Simulation summary

Compound  Symmetry  Case  Functional  Remark  Result
niobium ditelluride  Pa-3, cubic  -  DFT (PBEsol)  -  density of states within about 0.4 eV of the Fermi level 1.310 states/eV per atom
NiPtCoFe  Pm, monoclinic  -1.5% uniaxial strain along [100]  DFT (PBEsol)  -  density of states within about 0.4 eV of the Fermi level 1.081 states/eV per atom; spin polarisation near the Fermi level -40.18 %; largest spin moment on one atom 2.765 μB
NiCo3Si8  Cmmm, orthorhombic  +2% uniaxial strain along [010], other dimensions held  DFT-LDA  -  density of states within about 0.4 eV of the Fermi level 0.274 states/eV per atom
YCr6Ge6  P6/mmm  +1% uniaxial strain along [0001]  DFT (PBEsol)  -  density of states within about 0.4 eV of the Fermi level 0.800 states/eV per atom; energy relative to the unstrained cell 1.397 meV/atom; uniaxial stress, positive in tension 3.581 GPa
tungsten trisulfide  P6/mmm, hexagonal  -  DFT-LDA  -  density of states within about 0.4 eV of the Fermi level 0.558 states/eV per atom
Mo3TaS8  Imm2, orthorhombic  +1% uniaxial strain along [001], other dimensions held  GFN1-xTB (tight binding)  -  density of states within about 0.4 eV of the Fermi level 0.297 states/eV per atom; energy relative to the unstrained cell 0.853 meV/atom; uniaxial stress, positive in tension 1.498 GPa
indium  C2/m, monoclinic  -  DFT (PBE)  -  density of states within about 0.4 eV of the Fermi level 0.483 states/eV per atom; energy relative to the R-3m structure 1.64 meV/atom
IrCo  P4mm, tetragonal  -  DFT (PBE)  -  density of states within about 0.4 eV of the Fermi level 1.289 states/eV per atom; spin polarisation near the Fermi level -22.37 %; largest spin moment on one atom 1.757 μB; energy relative to the P4/nmm order with 17% unlike pairs -1.226 meV/atom
Zn4CoO5  P3m1, trigonal  -  DFT (PBEsol)  -  density of states within about 0.4 eV of the Fermi level 0.430 states/eV per atom
NaAuO  Pnma  at 8 GPa  DFT (PBE)  -  density of states within about 0.4 eV of the Fermi level 0.170 states/eV per atom
TiOs2  P63/mmc  -  r2SCAN meta-GGA  -  density of states within about 0.4 eV of the Fermi level 0.958 states/eV per atom
ReW3O12  Amm2, orthorhombic  -  LAK  -  density of states within about 0.4 eV of the Fermi level 0.146 states/eV per atom
TiTaO4  P-42_1m, tetragonal  on the lattice of TaNbO4  DFT (PBEsol)  doubtful  density of states within about 0.4 eV of the Fermi level 0.457 states/eV per atom; spin polarisation near the Fermi level 15.51 %
AuAg12In3  Pmmm  +0.8% uniaxial strain along [010]  LAK  -  density of states within about 0.4 eV of the Fermi level 0.274 states/eV per atom
ZnCoO2  P3m1, trigonal  -2.4% biaxial strain in the (0001) plane  DFT (PBEsol)  doubtful  density of states within about 0.4 eV of the Fermi level 0.570 states/eV per atom; spin polarisation near the Fermi level -69.74 %
CuGdYO4  Cmcm, orthorhombic  -  r2SCAN meta-GGA  -  density of states within about 0.4 eV of the Fermi level 0.107 states/eV per atom; spin polarisation near the Fermi level 0.93 %; largest spin moment on one atom 6.838 μB
SnSi11  P3m1, trigonal  on the lattice of GeSi11  r2SCAN meta-GGA  doubtful  density of states within about 0.4 eV of the Fermi level 0.059 states/eV per atom
MgBaB8  Pmn2_1, orthorhombic  -  PBE+D3  doubtful  density of states within about 0.4 eV of the Fermi level 0.052 states/eV per atom
AlW2Ti2C3  P3m1, trigonal  +1.5% biaxial strain in the (0001) plane, other dimensions held  SCAN  -  density of states within about 0.4 eV of the Fermi level 0.286 states/eV per atom
Ga4Mn  Im-3m, cubic  +2.4% biaxial strain in the (001) plane, other dimensions held  DFT (PBEsol)  doubtful  density of states within about 0.4 eV of the Fermi level 0.370 states/eV per atom; energy relative to the unstrained cell 13.82 meV/atom
Ge5C7  Cm, monoclinic  -0.75% biaxial strain in the (010) plane  DFT-LDA  -  density of states within about 0.4 eV of the Fermi level 0.156 states/eV per atom
TiTaW2  P-3m1  +2% uniaxial strain along [11-20]  LAK  -  density of states within about 0.4 eV of the Fermi level 0.969 states/eV per atom; energy relative to the unstrained cell 3.634 meV/atom; uniaxial stress, positive in tension 3.743 GPa
Hf3NbO8  P-4m2  +2% biaxial strain in the (001) plane, other dimensions held  DFT (PBE)  doubtful: the average over energy may be far from the value at the Fermi level itself, and can even change the other way  density of states within about 0.4 eV of the Fermi level 0.255 states/eV per atom
Pd2As  Cmc2_1, orthorhombic  -1.5% biaxial strain in the (001) plane  DFT (PBE)  -  density of states within about 0.4 eV of the Fermi level 0.385 states/eV per atom; energy relative to the unstrained cell 2.997 meV/atom; mean in-plane stress, positive in tension -2.072 GPa
MnP-type platinum silicide  -  -  WC  -  density of states within about 0.4 eV of the Fermi level 0.247 states/eV per atom
NbMo3S8  Pmm2  -  GFN1-xTB (tight binding)  doubtful: it relaxed to a cell whose proportions differ from the given one's by over 8%  density of states within about 0.4 eV of the Fermi level 0.313 states/eV per atom
ReMo3S8  P-6m2, hexagonal  at 1.5 GPa  PBE+D3(BJ)  -  density of states within about 0.4 eV of the Fermi level 0.252 states/eV per atom
platinum dibismuthide  P31m, trigonal  -  WC  -  density of states within about 0.4 eV of the Fermi level 0.413 states/eV per atom
ReW3Se8  P-6m2, hexagonal  at 4.5 GPa  optB88-vdW  -  density of states within about 0.4 eV of the Fermi level 0.261 states/eV per atom
Mo4Ta2CN5  P3m1, trigonal  -  DFT (PBE)  -  density of states within about 0.4 eV of the Fermi level 0.393 states/eV per atom
Co4B3  C2/c, monoclinic  +1% uniaxial strain along [001]  r2SCAN meta-GGA  -  density of states within about 0.4 eV of the Fermi level 0.758 states/eV per atom; spin polarisation near the Fermi level -53.98 %; largest spin moment on one atom 1.138 μB
TaW3Si8  Pmmm  +3% biaxial strain in the (001) plane  WC  -  density of states within about 0.4 eV of the Fermi level 0.226 states/eV per atom